First-principles data

Crystal  Case  Method  Remark  Result
c-[C(CHCH)CHCHCHCH]* + O* → c-[C(CHCH)CCHCHCH]* + OH* on Rh(211)  -  rev-vdW-DF2  -  C-H distance in the transition state (breaking bond) 1.43 Å; H-O distance in the transition state (forming bond) 1.31 Å; magnitude of the transition state's imaginary frequency (rigid slab) 1654 cm-1; net Bader charge on the adsorbate in the transition state -1.10 e; zero-point correction to the forward barrier -0.21 eV
surface reaction CH<sub>3</sub>NHCH<sub>2</sub>_ads → CH<sub>3</sub>NHCH_ads + H_ads on single-crystal Ru(10-11)  -  rev-vdW-DF2  -  C-H distance in the transition state (breaking bond) 1.57 Å; magnitude of the transition state's imaginary frequency (rigid slab) 913 cm-1; net Bader charge on the adsorbate in the transition state -0.26 e; zero-point correction to the forward barrier -0.13 eV
surface reaction Ir(C<sub>2</sub>H<sub>5</sub>)F<sub>5</sub>_ads → Ir(C<sub>2</sub>H<sub>4</sub>)F<sub>5</sub>_ads + H_ads on single-crystal Ir(111)  -  rev-vdW-DF2  further bonds break past the saddle  C-H distance in the transition state (breaking bond) 1.62 Å; magnitude of the transition state's imaginary frequency (rigid slab) 779 cm-1; net Bader charge on the adsorbate in the transition state -1.05 e; zero-point correction to the forward barrier -0.14 eV
CH<sub>2</sub>N* → HCN* + H* on Si-terminated TiSi(210) (b < c < a)  -  rev-vdW-DF2  -  C-H distance in the transition state (breaking bond) 1.58 Å; magnitude of the transition state's imaginary frequency (rigid slab) 918 cm-1; net Bader charge on the adsorbate in the transition state -1.95 e; zero-point correction to the forward barrier -0.15 eV
CH<sub>3</sub>C(CH<sub>3</sub>)N(ads) → CH<sub>3</sub>C(CH<sub>2</sub>)N(ads) + H(ads) on Al-terminated θ-phase CuAl<sub>2</sub>(001)  -  rev-vdW-DF2  -  C-H distance in the transition state (breaking bond) 1.51 Å; magnitude of the transition state's imaginary frequency (rigid slab) 1019 cm-1; net Bader charge on the adsorbate in the transition state -1.94 e; zero-point correction to the forward barrier -0.17 eV
surface reaction CH<sub>3</sub>CHCH<sub>2</sub>_ads → CH<sub>2</sub>CHCH<sub>2</sub>_ads + H_ads on single-crystal Mo(110)  -  rev-vdW-DF2  -  C-H distance in the transition state (breaking bond) 1.54 Å; magnitude of the transition state's imaginary frequency (rigid slab) 956 cm-1; net Bader charge on the adsorbate in the transition state -0.88 e; zero-point correction to the forward barrier -0.14 eV
reaction CH<sub>3</sub>CH(CH<sub>3</sub>)NCHCHO* + O* → CH<sub>3</sub>CH(CH<sub>3</sub>)NCHCO* + OH* on the Ni(111) surface  -  rev-vdW-DF2  -  C-H distance in the transition state (breaking bond) 1.46 Å; H-O distance in the transition state (forming bond) 1.31 Å; magnitude of the transition state's imaginary frequency (rigid slab) 1602 cm-1; net Bader charge on the adsorbate in the transition state -1.48 e; zero-point correction to the forward barrier -0.17 eV
CH<sub>3</sub>CH<sub>2</sub>CH<sub>3</sub>(ads) → CH<sub>3</sub>CHCH<sub>3</sub>(ads) + H(ads) on Si-terminated C54-phase TiSi<sub>2</sub>(111)  -  rev-vdW-DF2  -  C-H distance in the transition state (breaking bond) 1.84 Å; magnitude of the transition state's imaginary frequency (rigid slab) 250 cm-1; net Bader charge on the adsorbate in the transition state -0.58 e; zero-point correction to the forward barrier -0.16 eV
reaction Ni(Me-amd)2* → Ni(CH3NC(CH3)NCH2)(Me-amd)* + H* on Ni/Si-terminated NiSi(111)  Me-amd: N,N'-dimethylacetamidinate  rev-vdW-DF2  -  C-H distance in the transition state (breaking bond) 1.92 Å; magnitude of the transition state's imaginary frequency (rigid slab) 435 cm-1; net Bader charge on the adsorbate in the transition state -1.60 e; zero-point correction to the forward barrier -0.15 eV